With r²SCAN+rVV10, we obtain for HfCp(NMe2)3 adsorbed on bare monoclinic HfO2(-111) (associative (non-dissociative) adsorption at 0.76 nm⁻²) a closest bonding distance of adsorbate C to surface Hf of 2.79 Å, a closest bonding distance of adsorbate Hf to surface O of 2.16 Å, a closest bonding distance of adsorbate N to surface Hf of 2.29 Å, a closest bonding distance of adsorbate H to surface Hf of 2.29 Å, a largest change in Hf–N bond distance upon adsorption of 0.293 Å and a largest change in Hf–C bond distance upon adsorption of 0.065 Å.
Calculations on CH3C(CH3)CH3 adsorbed on Hf/N-terminated HfN(100) with rev-vdW-DF2 (remark: the program warned about an electronic state) yield a shortest interfacial C–Hf bond, adsorbate C to surface Hf of 2.36 Å and a carbon–carbon bond length in the adsorbate of 1.53 Å.